Simulation summary

Task: estimate the LDA (VWN) result for hexagonal Co1 Ir1 Nb1 in P6_3/mmc, #194 (uniaxial strain ε = +1.2% along [11-20]).
Answer: DOS near EF (about ±0.2 eV) 0.798 states/eV per atom

Q: What does PBEsol+D3(BJ) give for α-Sn in Fd-3m?
A: The DOS near EF (about ±0.2 eV) is 0.055 states/eV per atom.

Q: What does rSCAN give for tetragonal Cu1 Si3 Sr1 in I4mm, #107?
A: The DOS near EF (about ±0.2 eV) is 0.184 states/eV per atom.

Q: What does hybrid DFT (HSE06) give for YLu3Sb2Te2 in Cm?
A: The DOS near EF (about ±0.2 eV) is 0.357 states/eV per atom.

Task: estimate the hybrid DFT (HSE06) result for tetragonal Au1 Mg3 Zn2 in P4/mmm, #123 (remark: doubtful: the k-mesh, or the interpolation on it, may be too coarse).
Answer: DOS near EF (about ±0.2 eV) 0.213 states/eV per atom

Task: estimate the r²SCAN+SOC result for HfTaNb in Imma (on the lattice of HfTaW).
Answer: DOS near EF (about ±0.2 eV) 1.693 states/eV per atom

Task: estimate the DFT (r2SCAN) result for tetragonal Cu1 Hf1 in P4/nmm, #129.
Answer: DOS near EF (about ±0.2 eV) 0.511 states/eV per atom and average Fermi velocity 4.846 10⁵ m/s

Task: estimate the vdW-DF result for trigonal ordered InP0.25Sb0.75 in P3m1, #156.
Answer: DOS near EF (about ±0.2 eV) 0.071 states/eV per atom

Q: What does DFT (PBEsol) give for orthorhombic In3 Sb1 Te2 in Immm, #71 (0.5 GPa)?
A: The DOS near EF (about ±0.2 eV) is 0.287 states/eV per atom.

Q: What does hybrid DFT (HSE06) give for trigonal As2 Ca1 La1 Pd2 in P-3m1, #164?
A: The DOS near EF (about ±0.2 eV) is 0.208 states/eV per atom, the shear modulus (VRH average) is 35.41 GPa, the E_VRH is 93.11 GPa, the C11 is 168.8 GPa, the C12 is 102.4 GPa and the C13 is 38.55 GPa.

Task: estimate the HSEsol result for cubic Nb1 Ta2 W1 in F-43m, #216 (constrained to the Ta2WMo lattice).
Answer: DOS near EF (about ±0.2 eV) 0.809 states/eV per atom and average Fermi velocity 7.802 10⁵ m/s

Q: What does DFT (r2SCAN) give for PdNO2F6 in Cmmm (at 1.5 GPa)?
A: The DOS near EF (about ±0.2 eV) is 0.504 states/eV per atom, the spin polarisation near the Fermi level is -92.14 % and the max. atomic spin moment ms is 0.375 Bohr magnetons.

Q: What does SOGGA give for tetragonal Ag1 Ba2 C1 Ir1 in P4/mmm, #123?
A: The DOS near EF (about ±0.2 eV) is 0.450 states/eV per atom.

Q: What does DFT (r2SCAN) give for MnPt5 in Cmmm (+2% biaxial strain in the (010) plane, other dimensions held)?
A: The DOS near EF (about ±0.2 eV) is 0.811 states/eV per atom, the spin polarisation near the Fermi level is 20.14 %, the max. atomic spin moment ms is 4.229 Bohr magnetons and the ⟨σ∥⟩ (tension positive) is 9.345 GPa.

Q: What does DFT (PBEsol) give for hexagonal Al5 Cu3 in P-6m2, #187 (constrained to the Ag3Al5 lattice)?
A: The DOS near EF (about ±0.2 eV) is 0.344 states/eV per atom.

Task: estimate the HSE12s result for tetragonal Ge1 Ir2 P1 Y1 in I4mm, #107.
Answer: DOS near EF (about ±0.2 eV) 0.273 states/eV per atom

Task: estimate the HSEsol result for La3AlC in Pm-3m.
Answer: DOS near EF (about ±0.2 eV) 0.499 states/eV per atom

Q: What does DFT (r2SCAN) give for orthorhombic C4 Nb2 V1 W1 in Pmm2, #25?
A: The DOS near EF (about ±0.2 eV) is 0.718 states/eV per atom.

Task: estimate the rSCAN result for hexagonal C2 Ge1 Si1 Ti4 in P-6m2, #187.
Answer: DOS near EF (about ±0.2 eV) 0.380 states/eV per atom

Q: What does DFT (PBEsol) give for triclinic Ag1 Al5 in P-1, #2?
A: The DOS near EF (about ±0.2 eV) is 0.334 states/eV per atom, the intraband plasma frequency ωp (isotropic average) is 8.745 eV and the (ρλ)_avg over directions is 8.030 10⁻¹⁶ Ω m².

Task: estimate the SCAN result for tetragonal La1 Ni2 P2 in I4/mmm, #139 (5 GPa).
Answer: DOS near EF (about ±0.2 eV) 0.347 states/eV per atom

Task: estimate the SCAN result for trigonal C1 Ge3 Si2 in P3m1, #156 (ε_biax = +1% in the (10-10) plane, all other strains zero).
Answer: DOS near EF (about ±0.2 eV) 0.068 states/eV per atom

Q: What does DFT (PBEsol) give for orthorhombic Ca2 In1 Pd2 in Immm, #71?
A: The DOS near EF (about ±0.2 eV) is 0.560 states/eV per atom, the shear modulus (VRH average) is 26.72 GPa, the E_VRH is 70.82 GPa, the intraband plasma frequency ωp (isotropic average) is 5.042 eV, the (ρλ)_avg over directions is 12.85 10⁻¹⁶ Ω m² and the isotropic Poisson ratio (VRH) is 0.325.

Task: estimate the DFT (r2SCAN) result for tetragonal Ag1 In1 Sb1 in P4/nmm, #129.
Answer: DOS near EF (about ±0.2 eV) 0.415 states/eV per atom, intraband plasma frequency ωp (isotropic average) 6.876 eV, (ρλ)_avg over directions 12.37 10⁻¹⁶ Ω m², ρλ perpendicular to the c-axis 11.60 10⁻¹⁶ Ω m² and ρλ along the c-axis 14.28 10⁻¹⁶ Ω m²

Task: estimate the hybrid DFT (HSE06) result for orthorhombic Au3 Ba2 Ga1 in Pmm2, #25.
Answer: DOS near EF (about ±0.2 eV) 0.474 states/eV per atom, shear modulus (VRH average) 17.32 GPa, E_VRH 45.99 GPa, isotropic Poisson ratio (VRH) 0.328, longitudinal wave velocity of the polycrystalline aggregate 2.732 km/s and polycrystalline shear wave velocity 1.383 km/s

Task: estimate the DFT (r2SCAN) result for tetragonal ordered Sn0.25Ge0.75 in I-42d, #122.
Answer: DOS near EF (about ±0.2 eV) 0.007 states/eV per atom

Q: What does DFT (r2SCAN) give for Pd2Au in I4/mmm?
A: The DOS near EF (about ±0.2 eV) is 1.220 states/eV per atom, the average Fermi velocity is 3.121 10⁵ m/s, the intraband plasma frequency ωp (isotropic average) is 5.910 eV, the ωp (basal plane) is 6.074 eV, the Drude ħω_p (c-axis component) is 5.567 eV and the (ρλ)_avg over directions is 7.705 10⁻¹⁶ Ω m².

Q: What does DFT (PBEsol) give for orthorhombic Al1 Cu1 Ir1 Pt1 in Pmmm, #47?
A: The DOS near EF (about ±0.2 eV) is 0.416 states/eV per atom, the average Fermi velocity is 4.112 10⁵ m/s, the shear modulus (VRH average) is 77.20 GPa, the E_VRH is 208.9 GPa, the isotropic Poisson ratio (VRH) is 0.353 and the longitudinal wave velocity of the polycrystalline aggregate is 4.776 km/s.

Q: What does HISS give for RhAu in I41/amd?
A: The DOS near EF (about ±0.2 eV) is 0.341 states/eV per atom, the spin polarisation near the Fermi level is -38.55 % and the max. atomic spin moment ms is 1.407 Bohr magnetons.

Q: What does hybrid DFT (HSE06) give for hexagonal In3 Ru2 Ti3 in P-62m, #189?
A: The DOS near EF (about ±0.2 eV) is 0.609 states/eV per atom.

Q: What does OFR2 give for orthorhombic C1 Hf2 N3 Nb2 in Pmm2, #25?
A: The DOS near EF (about ±0.2 eV) is 0.330 states/eV per atom.

Q: What does DFT (r2SCAN) give for tetragonal Al1 Ba1 Sc1 in I4/mmm, #139 (remark: doubtful: the average over energy may be far from the value at the Fermi level itself, and can even change the other way)?
A: The DOS near EF (about ±0.2 eV) is 0.476 states/eV per atom.